According to PBEsol ΔSCF on r2SCAN+rVV10 geometries, an F atom (bonded to Ti, and to Hf of the surface; one of 2 alike) of intact adsorbed TiF4 on OH-terminated m-HfO<sub>2</sub>(-111) (terminal OH: 2.3 nm⁻², bridging OH: 2.3 nm⁻²) (adsorbate coverage of 0.76 per nm²) (remark: its lab check passed, but had no case like this) has an E<sub>B</sub>(F 1s) (adsorbate-free surface E<sub>vac</sub> = 0, calibrated to one experimental line) of 690.39 eV.